Computed values

r2SCAN run on chalcopyrite BeSiAs2(102) slab (I-42d) finished: r2SCAN molecular adsorption energy of H2 = -0.07 eV
r2SCAN run on Cu3ScO6 (Cmmm), (021) surface finished: r2SCAN molecular adsorption energy of H2 = -0.10 eV
r2SCAN run on orthorhombic YGe3(010) slab (Cmcm) finished: r2SCAN molecular adsorption energy of H2 = -0.16 eV
r2SCAN run on monoclinic Hg2CdS3(010) slab (Cc) finished: r2SCAN molecular adsorption energy of H2 = -0.06 eV
r2SCAN run on tetragonal Ba7Bi3O2(001) slab (I4/mmm) finished: r2SCAN molecular adsorption energy of H2 = -0.12 eV
r2SCAN run on ScNbCN (R3m), (10-14) surface finished: r2SCAN molecular adsorption energy of H2 = -0.13 eV
r2SCAN run on YInO3 (P63cm), (11-20) surface finished: r2SCAN molecular adsorption energy of H2 = -0.14 eV
r2SCAN run on tetragonal TaNb2W2(110) slab (I4/mmm) finished: r2SCAN molecular adsorption energy of H2 = -0.22 eV
r2SCAN run on orthorhombic GdNiC2(100) slab (Amm2) finished: r2SCAN molecular adsorption energy of H2 = -0.20 eV
r2SCAN run on monoclinic lanthanum metaborate(10-1) slab (C2/c) finished: r2SCAN molecular adsorption energy of H2 = -0.10 eV
r2SCAN run on hexagonal LaCu5Sn(0001) slab (P63/mmc) finished: r2SCAN molecular adsorption energy of H2 = -0.12 eV
r2SCAN run on orthorhombic ZrFeSi(101) slab (Pnma) finished: r2SCAN molecular adsorption energy of H2 = -0.35 eV
r2SCAN run on cubic Gd3GaN(100) slab (Pm-3m) finished: r2SCAN molecular adsorption energy of H2 = -0.14 eV
r2SCAN run on rhombohedral CdAlAsSe(11-20) slab (R3m) finished: r2SCAN molecular adsorption energy of H2 = -0.05 eV
r2SCAN run on monoclinic CdZn2Se3(010) slab (Cc) finished: r2SCAN molecular adsorption energy of H2 = -0.06 eV
r2SCAN run on hexagonal CaZnSi(0001) slab (P-6m2) finished: r2SCAN molecular adsorption energy of H2 = -0.11 eV
r2SCAN run on anti-Th3P4-type Gd4Sb3(100) slab finished: r2SCAN molecular adsorption energy of H2 = -0.20 eV
r2SCAN run on scheelite-type lutetium vanadate(001) slab finished: r2SCAN molecular adsorption energy of H2 = -0.14 eV
r2SCAN run on rhombohedral LaAlO3 (R-3c), (01-12) surface finished: r2SCAN molecular adsorption energy of H2 = -0.16 eV
r2SCAN run on SrGaAs (Pnma), (001) surface finished: r2SCAN molecular adsorption energy of H2 = -0.09 eV
r2SCAN run on hexagonal Pb5V3O12F(10-11) slab (P63/m) finished: r2SCAN molecular adsorption energy of H2 = -0.06 eV
r2SCAN run on Zr5Pb3Sn (P63/mcm), (10-10) surface finished: r2SCAN molecular adsorption energy of H2 = -0.28 eV
r2SCAN run on layered perovskite Sr2VO4(001) slab finished: r2SCAN molecular adsorption energy of H2 = -0.09 eV
r2SCAN run on hexagonal ZrBeSi(10-12) slab (P63/mmc) finished: r2SCAN molecular adsorption energy of H2 = -0.50 eV